Computed values

compound & space group & system & theory & remark & ionization energy [eV] \\
\hline
monoclinic HgTeSe$_2$ & C2/m, monoclinic & 2D form, 5L & HSE06+D3 & - & 5.45 \\
tetragonal CuHg$_2$BS$_4$ (100) & I-4, tetragonal & film thickness 5.4 Å & r2SCAN & - & 5.65 \\
tetragonal NbAsO$_5$ (niobyl arsenate) & P4/n, tetragonal & (100) surface plane, film thickness 13.2 Å & PBEsol & - & 7.92 \\
ScAlN2 & P4/nmm & (110) surface, 10.8 Å film & HSE06 & - & 4.28 \\
orthorhombic CuBiS$_2$ (100) & Fdd2, orthorhombic & film thickness 7.6 Å & PBEsol & - & 4.25 \\
Hf2ZrS4Se2 & Cm & sheet, 1 layer & r²SCAN+D3(BJ) & - & 6.27 \\
rutile magnesium difluoride (110) & P4$_2$/mnm, tetragonal & film thickness 13.1 Å & HSE12 & - & 11.01 \\
orthorhombic In$_2$S$_3$ (indium sulphide) & Imm2, orthorhombic & (100) surface plane, film thickness 11.8 Å & HISS & - & 7.60 \\
BaSr2O3 & Immm & (100) surface, 3.7 Å film & PBEsol & - & 3.13 \\
TiSn2Pt2Se10 & - & sheet & TM & - & 5.70 \\
monoclinic NbCrTe$_5$ (010) & P2$_1$/m, monoclinic & film thickness 5.7 Å & HSE06 & - & 4.69 \\
BaAuZnIn & R3m & (11-20) surface, 4.5 Å film & HSE06 & doubtful: this k-mesh is coarse for a metal & 3.39 \\